Simulation summary

With hybrid DFT (HSE06), we obtain for the (110) surface of CdPo in F-43m (14.2 Å film) an ionization potential of 5.25 eV.